{"formula": "RhSCl", "sg": "R-3m", "xc": "DFT (r2SCAN)", "net moment [μB per atom]": 0.00}
{"formula": "NaCa5MgNi3O12", "sg": "C2", "xc": "DFT (r2SCAN)", "largest atomic moment [μB]": 1.90, "magnetisation [T]": 0.00, "lead of parallel spins over the best other order [meV per magnetic atom]": -2}